First-principles data

Task: estimate the the study of a defect (r²SCAN, against HSE06's band edges) result for a Si-on-N substitution in Mg$_{3}$BN$_{3}$ (magnesium boron nitride) (P4/mmm, no. 123).
Answer: defect formation energy at mid-gap under the most favorable growth conditions 4.17 eV and formation energy of the defect on its preferred site (Fermi level at midgap, most favourable chemical potentials) 4.17 eV

Q: What does the study of a defect (r²SCAN+rVV10, against HSE06's band edges, with one trapped carrier's self-interaction removed) give for a vacancy on the Rb sublattice in Rb$_{4}$SnO$_{3}$ (Pbca, no. 61)?
A: The defect formation energy at mid-gap under the most favorable growth conditions is 0.50 eV.

Task: estimate the the study of a defect (r²SCAN+rVV10, against HSE06's band edges) result for an O interstitial defect in BiInTe$_{3}$ (P2$_{1}$/m, no. 11).
Answer: defect formation energy at mid-gap under the most favorable growth conditions 0.96 eV and interstitial formation energy at mid-gap (elemental reference) -1.53 eV

Task: estimate the the study of a defect (r²SCAN, against HSE06's band edges) result for a Mn-on-Al substitution in Al$_{4}$TiO$_{8}$ (C2/m, no. 12).
Answer: defect formation energy at mid-gap under the most favorable growth conditions -0.44 eV

Task: estimate the the study of a defect (r²SCAN, against HSE06's band edges) result for Nb on Si's site in open-framework Si (Si24) (Cmcm).
Answer: defect formation energy at mid-gap under the most favorable growth conditions 4.41 eV and formation energy of the defect on its preferred site (Fermi level at midgap, most favourable chemical potentials) 4.41 eV

Q: What does the study of a defect (r²SCAN, against HSE06's band edges) give for interstitial F in PtS (P42/m)?
A: The defect formation energy at mid-gap under the most favorable growth conditions is 1.73 eV and the interstitial formation energy at mid-gap (elemental reference) is -0.33 eV.

Task: estimate the the study of a defect (r²SCAN+rVV10, against HSE06's band edges) result for a H interstitial defect in Sc$_{2}$TeS$_{2}$ (Immm, no. 71).
Answer: defect formation energy at mid-gap under the most favorable growth conditions 1.22 eV

Q: What does the study of a defect (r²SCAN+rVV10, against HSE06's band edges) give for a H interstitial defect in Cu$_{2}$ZnSnTe$_{2}$Se$_{2}$ (C2, no. 5)?
A: The defect formation energy at mid-gap under the most favorable growth conditions is 1.62 eV.

Task: estimate the the study of a defect (r²SCAN, against HSE06's band edges) result for an Ag interstitial defect in Ca$_{6}$Sn$_{2}$O (Fm$\bar{3}$m, no. 225).
Answer: defect formation energy at mid-gap under the most favorable growth conditions 2.11 eV and interstitial formation energy at mid-gap (elemental reference) 1.39 eV

Q: What does the study of a defect (r²SCAN, against HSE06's band edges, with one trapped carrier's self-interaction removed) give for Sn on Sc's site in Sc2S3 (Fddd)?
A: The defect formation energy at mid-gap under the most favorable growth conditions is 0.55 eV.

Task: estimate the the study of a defect (r²SCAN, against HSE06's band edges, with one trapped carrier's self-interaction removed) result for a Ca-on-Y substitution in α-yttrium disilicate (P$\bar{1}$, no. 2).
Answer: defect formation energy at mid-gap under the most favorable growth conditions -0.75 eV

Q: What does the study of a defect (r²SCAN, against HSE06's band edges) give for interstitial lithium in tetragonal SnHgCu2Te4 (I-42m)?
A: The defect formation energy at mid-gap under the most favorable growth conditions is 0.49 eV and the interstitial formation energy at mid-gap (elemental reference) is -1.16 eV.

Q: What does the study of a defect (r²SCAN, against HSE06's band edges) give for Y on Zr's site in monoclinic ZrO2 (P21/c)?
A: The defect formation energy at mid-gap under the most favorable growth conditions is 0.11 eV.

Task: estimate the the study of a defect (r²SCAN, against HSE06's band edges) result for a Zn self-interstitial in Zn$_{2}$GaO$_{2}$N (Cmc2$_{1}$, no. 36).
Answer: defect formation energy at mid-gap under the most favorable growth conditions 1.63 eV and interstitial formation energy at mid-gap (elemental reference) 1.63 eV

Q: What does the study of a defect (r²SCAN, against HSE06's band edges) give for a Cl interstitial defect in ordered Ta$_{0.5}$Nb$_{0.5}$O$_{2}$ (C2/m, no. 12)?
A: The defect formation energy at mid-gap under the most favorable growth conditions is 0.57 eV and the interstitial formation energy at mid-gap (elemental reference) is -1.38 eV.

Q: What does the study of a defect (r²SCAN, against HSE06's band edges, with one trapped carrier's self-interaction removed) give for a Tc-on-Mo substitution in ordered Ba$_{1.75}$Sr$_{1.25}$MoN$_{4}$ (P2$_{1}$, no. 4)?
A: The defect formation energy at mid-gap under the most favorable growth conditions is -1.11 eV.

Q: What does the study of a defect (r²SCAN, against HSE06's band edges) give for a Fe-on-Ag substitution in Ag$_{3}$Cu$_{3}$P$_{2}$S$_{8}$ (P1, no. 1)?
A: The defect formation energy at mid-gap under the most favorable growth conditions is 0.95 eV.

Task: estimate the the study of a defect (r²SCAN, against HSE06's band edges) result for a C-on-Se substitution in kesterite Cu$_{2}$BeSnSe$_{4}$.
Answer: defect formation energy at mid-gap under the most favorable growth conditions 3.42 eV

Q: What does the study of a defect (r²SCAN+rVV10, against HSE06's band edges) give for a Sb-on-Se substitution in ordered AgInSe$_{1.5}$S$_{0.5}$ (C2, no. 5)?
A: The defect formation energy at mid-gap under the most favorable growth conditions is 1.55 eV.

Task: estimate the the study of a defect (r²SCAN, against HSE06's band edges, with one trapped carrier's self-interaction removed) result for In on Sn's site in SnS2 (Fd-3m).
Answer: defect formation energy at mid-gap under the most favorable growth conditions 0.76 eV

Q: What does the study of a defect (r²SCAN+rVV10, against HSE06's band edges) give for a Sb-on-Se substitution in C$_{2}$N$_{2}$Se (Cmce, no. 64)?
A: The defect formation energy at mid-gap under the most favorable growth conditions is 1.06 eV.

Task: estimate the the study of a defect (r²SCAN+rVV10, against HSE06's band edges) result for a Cu-on-Ca substitution in anti-Ruddlesden–Popper Ca$_{4}$Bi$_{2}$O.
Answer: defect formation energy at mid-gap under the most favorable growth conditions 1.14 eV

Q: What does the study of a defect (r²SCAN+rVV10, against HSE06's band edges) give for a Cl interstitial defect in ordered Mg$_{0.5}$Cd$_{0.5}$GeAs$_{2}$ (I$\bar{4}$, no. 82)?
A: The defect formation energy at mid-gap under the most favorable growth conditions is 3.19 eV and the interstitial formation energy at mid-gap (elemental reference) is 0.47 eV.

Q: What does the study of a defect (r²SCAN, against HSE06's band edges) give for a Li-on-Cd substitution in ordered Cd$_{0.5}$Zn$_{0.5}$SiP$_{2}$ (I$\bar{4}$, no. 82)?
A: The defect formation energy at mid-gap under the most favorable growth conditions is 0.32 eV.

Q: What does the study of a defect (r²SCAN+rVV10, against HSE06's band edges) give for interstitial Cl in InSiAs (Imm2)?
A: The defect formation energy at mid-gap under the most favorable growth conditions is 2.22 eV and the interstitial formation energy at mid-gap (elemental reference) is 0.34 eV.

Task: estimate the the study of a defect (r²SCAN+rVV10, against HSE06's band edges) result for a H interstitial defect in stannite-type Cu$_{2}$CdGeTe$_{4}$.
Answer: defect formation energy at mid-gap under the most favorable growth conditions 1.74 eV

Task: estimate the the study of a defect (r²SCAN, against HSE06's band edges) result for a Cu interstitial defect in Ba$_{2}$CaO$_{3}$ (P$\bar{3}$m1, no. 164).
Answer: defect formation energy at mid-gap under the most favorable growth conditions 1.73 eV and interstitial formation energy at mid-gap (elemental reference) 1.73 eV

Task: estimate the the study of a defect (r²SCAN+rVV10, against HSE06's band edges) result for a Na interstitial defect in Sb$_{3}$AsTe$_{6}$ (P2$_{1}$/m, no. 11).
Answer: defect formation energy at mid-gap under the most favorable growth conditions 0.55 eV and interstitial formation energy at mid-gap (elemental reference) -1.30 eV

Task: estimate the the study of a defect (r²SCAN+rVV10, against HSE06's band edges) result for interstitial Ag in Ag2CdGeTe3Se (Cm).
Answer: defect formation energy at mid-gap under the most favorable growth conditions 0.69 eV and interstitial formation energy at mid-gap (elemental reference) 0.56 eV

Task: estimate the the study of a defect (r²SCAN, against HSE06's band edges) result for a C interstitial defect in ordered In$_{0.5}$Al$_{0.5}$N (Pmc2$_{1}$, no. 26).
Answer: defect formation energy at mid-gap under the most favorable growth conditions 3.04 eV and interstitial formation energy at mid-gap (elemental reference) 3.04 eV

Task: estimate the the study of a defect (r²SCAN, against HSE06's band edges) result for a Cu interstitial defect in Ca$_{2}$Hf$_{3}$O$_{8}$ (C2/m, no. 12).
Answer: defect formation energy at mid-gap under the most favorable growth conditions 1.52 eV and interstitial formation energy at mid-gap (elemental reference) 1.52 eV

Q: What does the study of a defect (r²SCAN, against HSE06's band edges) give for interstitial F in hexagonal La2O3 (P-3m1)?
A: The defect formation energy at mid-gap under the most favorable growth conditions is 0.32 eV and the interstitial formation energy at mid-gap (elemental reference) is -3.50 eV.